DFT results

α-cristobalite SiO2(101) with a single-silanol density of 4.9 nm⁻², band of the O-H stretch of OH bonded to Ge (one mode per cell) at the reacting site before the step Ge-O-H* + HfCl4 → Ge-O-HfCl3* + HCl (earlier: GeCl4 binds at O-H and loses Cl as HCl, then H2O replaces the grafted group's Cl with OH, releasing HCl (three times)), A_cell = 1.6 nm² by DFT (PBEsol) (remark: not checked against measurements; rough, from few k-points) → infrared intensity (per cell, summed over both in-plane directions) 7.8 km/mol